aqueous cleavage of the Si-Si bond of Si(AsH2)(SiH3)(OH)-SiH3 (a cluster model of silicon with arsenic) by F⁻, with 3 extra explicit water molecules and 1 M etchant, via an associative route by ωB97M-V/C-PCM//B3LYP-D4 (remark: this method missed its lab check) → Gibbs energy change ΔG for forming the prereaction complex from the separated reactants at 25 °C 24.1 kJ/mol, relative Gibbs energy of TS1 (Si-F formation, 25 °C, separated reactants taken as zero) 33.2 kJ/mol, Gibbs energy of the addition intermediate at 25 °C measured from the isolated reactants 17.1 kJ/mol, ΔG‡ measured from the separated reactants at 25 °C (TS2: Si–Si scission and H transfer) 57.8 kJ/mol, ΔGPC relative to isolated reactants (T = 25 °C) -65.1 kJ/mol
InGaZnO4 (space group P2/m), Se on O's site, with its cations ordered, on the O site with 2 Ga + 2 Zn neighbours at a mean 2.03 Å, net spin 1 μB at charge +3 and 0 μB at charge +2, in a metastable form at charge +3 by hybrid DFT (HSE06) (remark: one charge is never the lowest (negative U); one charge would lose its carrier to a band) → ΔQ in the one-dimensional configuration coordinate diagram (+3/+2) 4.69 amu^½ Å, maximum atomic displacement between charge states +3 and +2 0.26 angstrom
Nb(CH3)(ads) → Nb(CH2)(ads) + H(ads) on Si-terminated NbSi2(10-12) by harmonic transition-state theory on RPBE//rev-vdW-DF2 (remark: the barrier may be too low, as DFT didn't follow the whole path) → 200 °C forward rate constant, log10(k/s⁻¹) -2.1, 300 °C forward rate constant, log10(k/s⁻¹) 0.3, 400 °C forward rate constant, log10(k/s⁻¹) 1.9, log10(k_rev/s⁻¹) at 300 °C, per site at unit coverages 4.2
ligand-dissociation step Mo(cyclo[CCHCHCHCH])(CH2CHCH2)(CO)2* ⟶ Mo(CH2CHCH2)(CO)2* + cyclo[CCHCHCHCH]* at the Mo(111) surface by harmonic transition-state theory on rev-vdW-DF2 (remark: this method missed its lab check on barriers; the saddle has no imaginary mode on a rigid slab; the barrier may be far too high, as the path may not begin at the reactant's lowest pose) → 200 °C forward rate constant, log10(k/s⁻¹) 9.0, 300 °C forward rate constant, log10(k/s⁻¹) 9.7, 400 °C forward rate constant, log10(k/s⁻¹) 10.2, log10(k_rev/s⁻¹) at 300 °C, per site at unit coverages 1.4
antipolar orthorhombic (Pbca) Hf0.5Zr0.5O2 with Ca on 3.12% of the cation sites and compensating vacancies on 1.56% of the O sites, clamped to the polar phase's (111) plane at +2% biaxial strain, in its own lowest orientation, one quasi-random Zr16Hf15CaO63 cell by DFT (LDA) (remark: not checked against measurements) → smallest of the three pseudocubic lattice parameters 5.029 angstrom, length of the middle pseudocubic axis 5.071 angstrom, maximum pseudocubic lattice parameter 5.245 angstrom
adsorbate-free Ta(110), C atom (in C2H5O; bonded to 3 H and C) of reacted EtOH (split into C2H5O (on Ta) and H (on Ta)), at a coverage of 0.81/nm² by r2SCAN on r2SCAN+rVV10 geometries (remark: other products may be lower) → ground-state Bader charge of C -0.04 e, Bader charge on core-ionised C, counting the hole's positive charge -1.16 e, adsorbate's uptake of Bader electrons in response to core ionisation (overstates the charge transfer) 0.32
gaseous VMe, name: methylvanadium by r2SCAN-D4//ωB97X-D3(BJ) (remark: not checked against measurements; a structure keeps a stray imaginary mode) → adiabatic ionisation potential (AIP) 6.96 eV
HfO2 (space group Pca21), Be on Hf's site by r2SCAN with HSE06 band edges (remark: a further charge may be stable) → q_max (stable charge states) 0.00 e, minimum stable charge q_min -2 e
low quartz (SiO2), Si-site vacancy, charge -3, spin 1/2, about C1 symmetry, nucleus: Si with 4 O at 1.57 to 1.66 Å, 3.75 Å from the atom with the most spin by hybrid DFT (HSE06) (remark: HSE06, which gave the structure, may spread the hole too far; the isotropic part lacks core polarization) → ²⁹Si HFC Axx (principal value of smallest magnitude) -22.1 MHz, intermediate-magnitude principal value of the ²⁹Si hyperfine tensor -22.7 MHz, ²⁹Si A-tensor eigenvalue of greatest magnitude -35.9 MHz
gaseous La(iPr-fmd), name: (N,N'-diisopropylformamidinato)lanthanum by r2SCAN-D4//ωB97X-D3(BJ) (remark: not checked against measurements; a ground state's spin is unsure) → vertical IP 4.23 eV, adiabatic ionisation energy to the rearranged cation 4.15 eV, vertical electron affinity EA_v 0.59 eV, adiabatic EA 0.71 eV
MoOI4 on Si-terminated Mo5Si3(110) by optB88-vdW//rev-vdW-DF2 (remark: the same calculation in rev-vdW-DF2 missed its lab check; some starts fell apart, so it may be short-lived) → E_ads (negative if bound) -4.41 eV, ΔE_form (ref. Mo(s), HI(g), H2O(g), H2(g)) -5.74 eV
β-Ga2O3, Hg-for-Ga substitution, Ga site surrounded by 6 O atoms averaging 2.00 Å away, m_tot(q = 0) = 1 μB, m_tot(q = -1) = 0 μB by DFT (r2SCAN) (remark: such energies were too low in their lab check) → vertical emission energy for radiative electron capture at charge state 0 1.11 eV, vertical photoionisation energy for electron release from charge state -1 2.75 eV
L12 TiRh3 by r2SCAN + SOC (remark: not checked against measurements) → ρλ at constant λ 7.15 ×10⁻¹⁶ Ω m²
surface reaction Al(C2H5)2(CH3O)_ads → Al(C2H5)2_ads + CH3O_ads on Al3Ta(110), Al termination by RPBE//rev-vdW-DF2 (remark: this method puts whole depositions too far uphill) → ΔE of reaction with adsorbates at infinite separation 0.36 eV
SiHCH2CHCH2* → SiCH2CHCH2* + H* step on the Si-terminated RhSi(011) slab (MnP prototype, axes b < a < c) by harmonic transition-state theory on optB88-vdW//rev-vdW-DF2 (remark: the same calculation in rev-vdW-DF2 missed its lab check on barriers; the saddle has no imaginary mode on a rigid slab) → 200 °C forward rate constant, log10(k/s⁻¹) 8.7, 300 °C forward rate constant, log10(k/s⁻¹) 9.6, 400 °C forward rate constant, log10(k/s⁻¹) 10.2, log10(k_rev/s⁻¹) at 300 °C, per site at unit coverages 9.0
SiI* dissociation to I* + Si* over Si-terminated TaSi2(10-12) by r2SCAN+rVV10//rev-vdW-DF2 (remark: not checked against measurements; the surface itself rearranges) → ΔE of reaction with adsorbates at infinite separation -0.29 eV
loss of one H atom from adsorbed HCOO to the Ir(111) surface, leaving CO2* and H*, at a fluorine precoverage of 13.6 atoms per nm², slab area 1.03 × 10⁻¹⁴ cm² per cell by rev-vdW-DF2 (remark: the barrier may be too high, as the path starts above the reactants' lowest state; the saddle is mainly another motion than the bond's breaking) → length of the breaking C-H bond in the transition state 1.10 angstrom, magnitude of the imaginary frequency at the transition state in the rigid-slab approximation 121 cm^-1, total net Bader charge of the adsorbed species in the TS geometry -0.16 e, ZPE correction to the forward barrier -0.09 eV
OH adsorbed on amorphous Si3N4 with 4.3 NH2 and 4.3 NH per nm², coverage 0.86 per nm², intact by HSE06-D3//r2SCAN+rVV10 (remark: not checked against measurements; one small patch, and a learned potential made the glass; the surface is metastable, as it has a lower form; a bond of the surface opens) → adsorption energy E_ads (negative = exothermic) -2.52 eV
OH-covered Cu2O(100) (5.6 bridging OH per nm²), a model for native Cu oxide, reaction Hf(NMe2)4 → Hf(NMe2)3* + NMe2* (Hf(NMe2)4 = tetrakis(dimethylamido)hafnium) at a full inhibitor layer of ethanol (bound by EtOH + OH* → C2H5O* + H2O; 5.6 per nm²), less one molecule per cell,, 1.43 nm² of surface per supercell by r2SCAN+rVV10 (remark: an unconfirmed saddle) → Bader partial charge on the reacting Cu atom in the transition-state structure 0.68 e, Bader partial charge on the reacting O atom in the transition-state structure -1.26 e, Bader partial charge on the reacting Hf atom in the transition-state structure 2.46 e, Bader partial charge on the reacting N atom in the transition-state structure -1.22 e
a vacancy of N at the 180° domain wall on (21-30) in wurtzite AlN, an IDB* with a kink every 2½ cells, whose step moves those kinks, charge +3, one defect per 82 Å² of wall by PBEsol on r2SCAN+rVV10 geometries (remark: not checked against measurements; one structure has almost no gap; uncorrected for its images' field, which can attract the wall) → energy barrier for the DW to step through the point defect, easy direction of motion 0.476 eV, activation energy of the single wall step that crosses the defect, taken in the harder direction 0.482 eV, overall energy barrier for the domain wall to pass the defect, easier direction 1.441 eV, overall migration barrier of the domain wall past the defect in the harder direction 1.885 eV
glassy AlF3, reaction Al* + F* + Ga(NMe2)3(g) → Al(NMe2)* + GaF(NMe2)2(g) at a top Al atom (originally bonded to 5 F), periodic surface cell, 1.39 nm² in area by r2SCAN+rVV10 (remark: not checked against measurements; one site of one small amorphous model) → reaction energy ΔE for taking up the ligand 0.23 eV
interstitial H near the interface of amorphous HfO2 on amorphous Al2O3, 4.5 Å into the amorphous HfO2 from interface 2, bonded to 1 O at charge +1, bonded to 2 Hf at charge -1 by hybrid DFT (HSE06) (remark: one site in one model) → net spin magnetic moment in charge state +1 0.00 μB, shortest bond length of the H atom, to O, charge state +1 0.999 angstrom, net atomic charge on the H atom from IAO population analysis, charge state +1 0.37 e
baddeleyite (ZrO2), Mn-for-Zr substitution by hybrid DFT (HSE06) (remark: the carriers may be the host's own; a charge may not be stable; this method missed its lab check) → q_max (stable charge states) 3 e
clean C54-TiSi2(001) relative to a-SiO2 with a surface coverage of 4.1 OH nm⁻², initial uptake of MoCl5 after the inhibitor butylphosphonic acid (100 Pa; a layer with a one-molecule gap in each cell wherever it stays), p_precursor = 10 Pa by transition-state theory on optB88-vdW//r2SCAN+rVV10 (no better than guessing on published processes) (remark: r2SCAN+rVV10 missed its lab check on sticking probabilities; first steps on ideal surfaces, not a film's selectivity; one patch of a glass that a learned potential made; the slab has a lower form; this approach missed its lab check on selectivity) → lg of the uptake rate on TiSi2(001) relative to that on SiO2, at 250 °C 0.0
gaseous HNSi⁺, doublet, cation of: iminosilylene by ωB97X-D3(BJ) → E_ZPE 0.338 eV
NH3 on H-precovered Co(0001) at one monolayer, H in fcc hollows, coverage 1.19 × 10¹⁴ cm⁻², molecular state by RPBE (remark: not checked against measurements) → adsorption energy E_ads (negative = exothermic) -0.02 eV
HfZrO4 (space group Pc), Al on Hf's site next to a vacancy of O, polar orthorhombic phase, Hf and Zr in alternate (001) planes, charge +1, on the O site with 2 Hf at 2.04 to 2.13 Å and 1 Zr at 2.17 Å by DFT (r2SCAN) (remark: such values missed their lab check) → initial-state O 1s core-level binding energy shift relative to the pristine crystal for an atom 3.1 Å from the defect center 0.14 eV, initial-state O 1s core-level binding-energy shift relative to the perfect crystal (single atom 3.2 Å from the defect center, lower value of the 2 inequivalent sites at that distance) 0.18 eV, initial-state ΔEB(O 1s) w.r.t. perfect crystal (one atom at r = 3.2 Å from defect center, higher-valued of 2 site types at this r) 0.24 eV, initial-state O 1s core-level binding-energy shift relative to the perfect crystal (single atom 3.4 Å from the defect center, lower value of the 2 inequivalent sites at that distance) 0.26 eV, initial-state ΔEB(O 1s) w.r.t. perfect crystal (one atom at r = 3.4 Å from defect center, higher-valued of 2 site types at this r) 0.54 eV, initial-state O 1s core-level binding energy shift relative to the pristine crystal for an atom 3.7 Å from the defect center 0.13 eV
amorphous indium zinc oxide with an atomic In:Zn ratio of 1:3, Zn atom (bonded to 4 O at 1.95 to 2.05 Å), defect-free quenched configuration #2 by DFT (r2SCAN) (remark: such values missed their lab check; a learned potential made the glass) → ⁶⁷Zn quadrupolar coupling constant C_Q 19.3 MHz, EFG asymmetry parameter η 0.85
otherwise clean Si(001)-2×1 with rebonded SB steps, reaction H* + H* → H2(g) (recombinative desorption) at the two atoms of the upper terrace's last dimer (Si-H and Ge-H), 4.73 nm² cell by rev-vdW-DF2//r2SCAN+rVV10 (remark: r2SCAN+rVV10 missed its lab check on barriers; a structure isn't fully relaxed; its electronic state is in doubt; the steps were kept buckled, though a level form with spins is lower in some methods) → reverse reaction barrier relative to the adsorbed product state 0.54 eV
gas-phase dissociative electron capture by Ir(OAc)2 to give OAc and the rearranged Ir(OAc)⁻ anion by r2SCAN-D4//ωB97X-D3(BJ) (remark: not checked against measurements; a ground state's spin is unsure) → thermochemical reaction threshold ΔE(0 K) 3.04 eV
gas-phase reaction Cu(dmap)2 + NH3 → Cu(NH2)(dmap) + Hdmap, dmap: 1-dimethylamino-2-propoxo by PBE0-D3(BJ) (remark: not checked against measurements; the saddle lies below the separated products; the barrier from the reactants' complex may be much higher) → enthalpy of activation, ΔH‡, at T = 298 K for a single step, with separated reactants as the zero of enthalpy 34.3 kJ/mol, S(TS) − ΣS(separated reactants) at 298 K and 1 bar, one step -164 J/(mol K)
Mo interstitial in a-SiO2, defect charge +2, EF at mid-gap, mean over cells (lowest-energy site in each) by r2SCAN+rVV10 on r2SCAN geometries (remark: not checked against measurements; a learned potential made the glass) → solution energy relative to bulk Mo 4.95 eV, formation energy with μ_Mo set to the energy of an isolated Mo atom -1.03 eV